Computed values

Task: estimate the r2SCAN's bands fitted to HSE06's (with spin-orbit coupling) result for AgThNTe (space group P4/nmm) (temperature: 600, bands: hse06, carriers: holes, doping: 19).
Answer: energy gap Eg of the band structure used, at the HSE06+SOC level 1.71 eV

Q: What does r2SCAN's bands fitted to HSE06's (with spin-orbit coupling) give for AgAuGaAlTe4 (space group I-4) (temperature: 600, bands: hse06, carriers: holes, doping: 19)?
A: The energy gap Eg of the band structure used, at the HSE06+SOC level is 0.91 eV.

Task: estimate the r2SCAN's bands fitted to HSE06's (with spin-orbit coupling) result for Cu2ZnGeTeS3 (space group Cm).
Answer: energy gap Eg of the band structure used, at the HSE06+SOC level 1.20 eV

Task: estimate the r2SCAN's bands fitted to HSE06's (with spin-orbit coupling) result for Tl3ScSi2Te6 (space group P-31c) (temperature: 600, bands: hse06, carriers: electrons, doping: 19).
Answer: energy gap Eg of the band structure used, at the HSE06+SOC level 1.19 eV

Q: What does r2SCAN's bands fitted to HSE06's (with spin-orbit coupling) give for CdAs2 (space group P41212) (temperature: 300, bands: hse06, carriers: holes, doping: 19)?
A: The energy gap Eg of the band structure used, at the HSE06+SOC level is 1.51 eV.

Task: estimate the r2SCAN's bands fitted to HSE06's (with spin-orbit coupling) result for CuAu3Ga3AlTe8 (space group P-4) (temperature: 600, bands: hse06, carriers: holes, doping: 19).
Answer: energy gap Eg of the band structure used, at the HSE06+SOC level 0.64 eV

Task: estimate the r2SCAN's bands fitted to HSE06's (with spin-orbit coupling) result for Ag2MgSnTe4 (space group I-4) (temperature: 900, bands: hse06, carriers: electrons, doping: 19).
Answer: energy gap Eg of the band structure used, at the HSE06+SOC level 0.90 eV

Q: What does r2SCAN's bands fitted to HSE06's (with spin-orbit coupling) give for Mg2CdO3 (space group P-3m1)?
A: The energy gap Eg of the band structure used, at the HSE06+SOC level is 3.65 eV.

Task: estimate the r2SCAN's bands fitted to HSE06's (with spin-orbit coupling) result for CuAu3Ga2Al2Te8 (space group P2).
Answer: energy gap Eg of the band structure used, at the HSE06+SOC level 0.76 eV

Q: What does r2SCAN's bands fitted to HSE06's (with spin-orbit coupling) give for KBaBi (space group Pnma) (temperature: 600, bands: hse06, carriers: electrons, doping: 19)?
A: The energy gap Eg of the band structure used, at the HSE06+SOC level is 0.63 eV.

Q: What does r2SCAN's bands fitted to HSE06's (with spin-orbit coupling) give for SrCdO2 (space group R-3m) (temperature: 600, bands: hse06, carriers: holes, doping: 21)?
A: The energy gap Eg of the band structure used, at the HSE06+SOC level is 3.16 eV.

Q: What does r2SCAN's bands fitted to HSE06's (with spin-orbit coupling) give for LiZr2Rh2CuPbSn (space group R3m) (temperature: 600, bands: hse06, carriers: holes, doping: 19)?
A: The energy gap Eg of the band structure used, at the HSE06+SOC level is 0.67 eV.

Q: What does r2SCAN's bands fitted to HSE06's (with spin-orbit coupling) give for Zn2Mo3O8 (space group P63mc) (temperature: 900, bands: hse06, carriers: electrons, doping: 19)?
A: The energy gap Eg of the band structure used, at the HSE06+SOC level is 2.91 eV.

Task: estimate the r2SCAN's bands fitted to HSE06's (with spin-orbit coupling) result for Ga2GeTe2 (space group R3m) (temperature: 600, bands: hse06, carriers: electrons, doping: 19).
Answer: energy gap Eg of the band structure used, at the HSE06+SOC level 0.58 eV

Task: estimate the r2SCAN's bands fitted to HSE06's (with spin-orbit coupling) result for CaPbSnTe3 (space group Imm2) (temperature: 600, bands: hse06, carriers: holes, doping: 19).
Answer: energy gap Eg of the band structure used, at the HSE06+SOC level 0.74 eV

Task: estimate the r2SCAN's bands fitted to HSE06's (with spin-orbit coupling) result for AgCuSiTe3 (space group Cc) (temperature: 600, bands: hse06, carriers: holes, doping: 19).
Answer: energy gap Eg of the band structure used, at the HSE06+SOC level 0.70 eV

Q: What does r2SCAN's bands fitted to HSE06's (with spin-orbit coupling) give for CuAuWTe4 (space group Ama2)?
A: The energy gap Eg of the band structure used, at the HSE06+SOC level is 0.90 eV.

Task: estimate the r2SCAN's bands fitted to HSE06's (with spin-orbit coupling) result for KInSiTe4 (space group I222) (temperature: 900, bands: hse06, carriers: electrons, doping: 19).
Answer: energy gap Eg of the band structure used, at the HSE06+SOC level 1.48 eV

Task: estimate the r2SCAN's bands fitted to HSE06's (with spin-orbit coupling) result for MgSb2Te2Se2 (space group R-3m) (temperature: 300, bands: hse06, carriers: electrons, doping: 19).
Answer: energy gap Eg of the band structure used, at the HSE06+SOC level 0.44 eV

Q: What does r2SCAN's bands fitted to HSE06's (with spin-orbit coupling) give for Ba3GaN3 (space group Pnma) (temperature: 900, bands: hse06, carriers: electrons, doping: 19)?
A: The energy gap Eg of the band structure used, at the HSE06+SOC level is 1.97 eV.

Task: estimate the r2SCAN's bands fitted to HSE06's (with spin-orbit coupling) result for CuSbTe2 (copper antimony ditelluride) (space group P3m1).
Answer: energy gap Eg of the band structure used, at the HSE06+SOC level 0.34 eV

Q: What does r2SCAN's bands fitted to HSE06's (with spin-orbit coupling) give for In3SbTe3 (space group Cm) (temperature: 600, bands: hse06, carriers: holes, doping: 19)?
A: The energy gap Eg of the band structure used, at the HSE06+SOC level is 0.66 eV.

Q: What does r2SCAN's bands fitted to HSE06's (with spin-orbit coupling) give for Ag2MgGeTe4 (space group I-42m) (temperature: 600, bands: hse06, carriers: electrons, doping: 19)?
A: The energy gap Eg of the band structure used, at the HSE06+SOC level is 0.57 eV.

Q: What does r2SCAN's bands fitted to HSE06's (with spin-orbit coupling) give for MgGa2SiAs4 (space group I-42m)?
A: The energy gap Eg of the band structure used, at the HSE06+SOC level is 1.52 eV.